[vdW-DF-C09] TiCoGe, (10-10) film, about 10 Å thick (on the ordered crystal's own axes), with Mo for the outermost Co: density of states within about 0.2 eV of the Fermi energy = 0.759 states/eV per atom
[r²SCAN+SOC] AuPt3 (110) (No. 47), film thickness 6.9 Å (remark: doubtful): density of states within about 0.2 eV of the Fermi energy = 1.345 states/eV per atom
[PBEsol] TaMgGe, (001) slab, ~14 Å thick, indexed on the ordered crystal's axes, outermost Mg replaced by Cd: density of states within about 0.2 eV of the Fermi energy = 0.610 states/eV per atom
[HSE06] Ga3Ti5 (101) (No. 140), film thickness 8.9 Å: density of states within about 0.2 eV of the Fermi energy = 0.380 states/eV per atom, degree of spin polarisation around E_F = 6.20 %, largest local spin magnetic moment μ_spin = 1.332 μ_B
[r²SCAN+rVV10] Rh3NiB2 (C2/m), (100) surface, 5.5 Å film: density of states within about 0.2 eV of the Fermi energy = 1.145 states/eV per atom
[r²SCAN+D3(BJ)] TaNbCSe2 (P3m1), sheet, 2 layers (remark: doubtful): density of states within about 0.2 eV of the Fermi energy = 0.226 states/eV per atom
[optB88-vdW] BaPdIn (P-62m): density of states within about 0.2 eV of the Fermi energy = 0.621 states/eV per atom
[vdW-DF3-opt2] In5N2P2Sb (100) (No. 119), film thickness 5.9 Å: density of states within about 0.2 eV of the Fermi energy = 0.141 states/eV per atom
[LDA] Pd2AgGa (P4/mmm), (110) surface, 8.2 Å film (remark: doubtful): density of states within about 0.2 eV of the Fermi energy = 0.322 states/eV per atom
[r²SCAN+D3(BJ)] Y2CuSe (Cmcm): density of states within about 0.2 eV of the Fermi energy = 0.565 states/eV per atom
[HSE06] In5Nb2, (100) slab, around 10 angstroms thick, outermost indium swapped out for gallium: density of states within about 0.2 eV of the Fermi energy = 0.518 states/eV per atom
[optB88-vdW] WTi3Mo2C6 (C2/m), (110) surface, 8.6 Å film: density of states within about 0.2 eV of the Fermi energy = 0.434 states/eV per atom
[r²SCAN-L] IrRu2Sc3 (No. 123): density of states within about 0.2 eV of the Fermi energy = 0.574 states/eV per atom
[rev-vdW-DF2] W3Nb5 (110) (No. 123), film thickness 4.5 Å: density of states within about 0.2 eV of the Fermi energy = 1.394 states/eV per atom
[PBEsol] MoTa7 (100) (No. 139), film thickness 11.5 Å: density of states within about 0.2 eV of the Fermi energy = 1.202 states/eV per atom
[LDA] SnSi3CGe3 (No. 38): density of states within about 0.2 eV of the Fermi energy = 0.246 states/eV per atom
[rVV10] NbSiSe (No. 129), two-dimensional crystal, 2-layer stack: density of states within about 0.2 eV of the Fermi energy = 0.442 states/eV per atom
[r2SCAN] Al4CuAg2 (010) (No. 44), film thickness 5.8 Å (remark: doubtful: the cell's symmetry or starting geometry may have kept it from a lower structure): density of states within about 0.2 eV of the Fermi energy = 0.387 states/eV per atom
[PBEsol] Ga4RhSc5 (101) (No. 123), film thickness 12.9 Å (remark: doubtful): density of states within about 0.2 eV of the Fermi energy = 0.591 states/eV per atom
[HSE06] TaRuGe (P-6m2), (11-20) surface, 10.6 Å film: density of states within about 0.2 eV of the Fermi energy = 0.448 states/eV per atom
[r2SCAN] Ga3NbTi4 (101) (No. 140), film thickness 9.0 Å: density of states within about 0.2 eV of the Fermi energy = 0.796 states/eV per atom, degree of spin polarisation around E_F = 2.72 %, largest local spin magnetic moment μ_spin = 1.194 μ_B
[HSE06] La5PSe4 (110) (No. 139), film thickness 9.0 Å: density of states within about 0.2 eV of the Fermi energy = 0.341 states/eV per atom
[PBEsol] V (Fd-3m), (001) surface, 8.0 Å film: density of states within about 0.2 eV of the Fermi energy = 1.212 states/eV per atom
[HISS] ZrSc3 (11-20) (No. 187), film thickness 6.5 Å: density of states within about 0.2 eV of the Fermi energy = 1.077 states/eV per atom